scalar-relativistic r²SCAN gives the isolated neutral Pd–Au diatomic system (lowest-energy spin-unrestricted solution found) a net unpaired electron count at an internuclear distance of 2 Å of 1, a net unpaired electron count at an internuclear distance of 2.2 Å of 1 and a net unpaired electron count at an internuclear distance of 2.4 Å of 1.